DFT results

crystal	symmetry	system	method	remark	result
scheelite-type LuVO4	I41/a	Ba substituting for Lu, 1 in 4	r2SCAN	-	substitution energy 5.17 eV
orthorhombic CsPSSe2	Immm	-	RS-DDH	-	theoretical largest eigenvalue gap in the neighborhood of the Fermi level 3.130 eV; theoretical energy gap between occupied and unoccupied states 3.130 eV
trigonal Al4Mo3Ti5N4	P3m1	cadmium incorporated on the aluminum sublattice (site 1 of 4), Cd doping level: 25%	r2SCAN	-	DOS within ~0.4 eV of EF 0.572 states/eV per atom
(11-20)-oriented rhombohedral Mo3Ti2 surface	R-3m	11.0 Å thin film	LDA	-	DOS within ~0.2 eV of EF 1.070 states/eV per atom
PtTeSe2S2	P1	-	rVV10	-	bulk modulus 35 GPa
luzonite Cu3AsS4	-	lead incorporated on the copper sublattice (site 1 of 2), 1 of 15 replaced	r2SCAN	-	unit-cell edge length a 5.388 Å; lattice parameter c 10.42 Å; average of the 4 shortest interatomic distances from the doping site 2.793 Å; relative change in mean atomic volume 4.357 %
PtHf2Se4Te2	-	neutral platinum-on-selenium antisite defect (site 3 of 4) in a sheet, vs. pure elements, 27 atoms/cell	PET-MAD-S 1.6 (machine-learned potential)	-	formation enthalpy 2.05 eV
TaSnS2Se2	P-3m1	neutral Se vacancy, 24-atom cell, from the pure elements	TM	doubtful: it includes the strain energy of another functional's geometry	formation enthalpy 2.70 eV
(100)-oriented tetragonal SnHgTl2Te4 surface	I-42m	4.2 Å thin film	PET-OMAD-S (machine-learned potential)	-	surface formation energy 0.21 J m-2
(100)-oriented orthorhombic GaZn2La3 surface	Cmmm	5.2 Å thin film	PBEsol	-	surface formation energy 0.91 J m-2
trigonal PtZr6Ge2	P31m	neutral platinum-on-zirconium antisite defect (4-fold site), 27-atom supercell	PBEsol	-	DOS within ~0.4 eV of EF 0.863 states/eV per atom
orthorhombic CoHf3	Cmcm	-	HSE06	-	formation energy -0.04 eV/atom
trigonal Al8Hf3Sc	P3m1	-	r2SCAN	-	unit-cell edge length a 5.245 Å; lattice parameter c 8.700 Å
(11-20)-oriented trigonal Ga2Ni2LaMg surface	P-3m1	4.2 Å thin film	LDA	-	DOS within ~0.2 eV of EF 0.712 states/eV per atom
Ru2PtGa3	Cmmm	(100) surface, 8.4 Å film	EV93	-	WF 4.21 eV
NbMoPt4	Pmmm	(110) surface, 9.1 Å film	WC	-	WF 4.99 eV
Ti4AuZnC2	P-6m2	N substituting for C, 1 in 8	HSE06	doubtful: it includes the strain energy of another functional's geometry	substitution energy -1.96 eV
monoclinic InNaK2P2	C2/c	neutral interstitial phosphorus, 24-atom supercell	PBEsol	doubtful	total spin moment ms of the cell 0.333 μ_B; max. atomic spin moment ms 0.054 μ_B
monoclinic Ag2KRb3P2	Pm	neutral vacant potassium site, 32-atom supercell	BLYP	-	total spin moment ms of the cell 0.981 μ_B; max. atomic spin moment ms 0.068 μ_B
monoclinic AlAg6Mg5	C2/m	neutral magnesium-on-silver antisite defect (next to 6 Ag, 2 Al and 6 Mg), 24-atom supercell	r2SCAN	-	max. displacement of host atoms 0.121 Å
tetragonal GaRh2Ir4Mo	P4/mmm	-	OFR2	-	mean atomic volume 14.0 Å^3/atom
tetragonal Pt4Rh5Ir	P4/mmm	-	SCAN	-	DOS within ~0.4 eV of EF 1.339 states/eV per atom
KLiS	P63/mmc	Br substituting for S, 1 in 8	r2SCAN+D4	-	substitution energy 1.61 eV
Sr2CuO2Cl2	I4/mmm	-	HSEsol	-	DOS within ~0.4 eV of EF 0.093 states/eV per atom
BaSbSe2F	P21/c	-	rVV10	doubtful: differences from other cells or methods may come from unequal k-meshes, smearings or other settings	hole eff. mass (directional harmonic avg.) 0.677 m_0
Co6SiGe2	P-62m	Al substituting for Ge, 1 in 6	HSE06	doubtful: it includes the strain energy of another functional's geometry	substitution energy -2.46 eV
tetragonal AlPt9Ta2	P4/mmm	titanium incorporated on the tantalum sublattice, 1 of 4 replaced	OFR2	-	DOS within ~0.4 eV of EF 0.573 states/eV per atom
monoclinic ZnLi2SiSe2Te2	C2	-	WC	-	formation energy -0.63 eV/atom
(11-20)-oriented hexagonal Hg2U surface	P6/mmm	5.1 Å thin film	LDA	-	WF 4.31 eV
rhombohedral W15Pd	R-3m	dopants on mutually distant sites	AM05	-	DOS within ~0.4 eV of EF 0.593 states/eV per atom
Ta2W3	-	(001) film, about 8 Å thick ({100} on the underlying cubic axes)	HSE06	-	WF 4.08 eV
trigonal MgBaAsH	P3m1	germanium incorporated on the arsenic sublattice, 1 of 9 replaced	PBEsol	-	total spin moment ms of the cell 1 μ_B; max. atomic spin moment ms 0.313 μ_B